DFT results

| formula | symmetry | case | functional | result |
|---|---|---|---|---|
| CsGaBr4 | Pnma | (100) surface, 12.2 Å film | HSE06 | calculated minimum vertical band gap 4.878 eV |
| diindium sulfide (10-10) | P31m | 5.7 Å film | HSE06 | valence band maximum below the vacuum level 4.06 eV |